{"compound": "a-Sn0.4Zn0.29Al0.18Ga0.13O1.56", "method": "r2SCAN+rVV10", "remark": "a learned potential made the glass", "harmonic heat capacity (100 K) [J/(g K)]": 0.185, "harmonic heat capacity (150 K) [J/(g K)]": 0.278, "harmonic heat capacity (200 K) [J/(g K)]": 0.352, "harmonic heat capacity (250 K) [J/(g K)]": 0.409, "harmonic heat capacity (300 K) [J/(g K)]": 0.451, "harmonic heat capacity (400 K) [J/(g K)]": 0.505}
{"compound": "a-Si0.47Al0.25Zn0.16La0.12O1.66", "method": "r2SCAN+rVV10", "remark": "a learned potential made the glass", "harmonic heat capacity (500 K) [J/(g K)]": 0.744, "harmonic heat capacity (600 K) [J/(g K)]": 0.784}